DFT results

GGA-PBE predicts that CsPbCl3 in Pm-3m (on the lattice of CsPbBr3) has an isotropic shear modulus μ (Hill approximation) of 6.92 GPa, a Hill-averaged Young's modulus of 17.08 GPa, an elastic stiffness c11 of 24.44 GPa, an elastic stiffness c12 of 3.82 GPa and an elastic stiffness c44 of 5.28 GPa. In the lab, unstrained CsPbCl3 (cubic perovskite, Pm-3m) shows a shear modulus of 5.67 GPa (single crystal, 323 K, isotropic Hill average from single-crystal elastic constants, ultrasonic pulse).

GGA-PBE gives GeSi2 in Cm (at 2 GPa) a cell volume per atom of 21.0 Å3/atom.

LDA predicts that Ba2BiPSr in P4/mmm has an enthalpy of formation of -0.99 eV/atom.

PBE+U gives As2K2NiO7 in P21212 an enthalpy of formation of -1.85 eV/atom.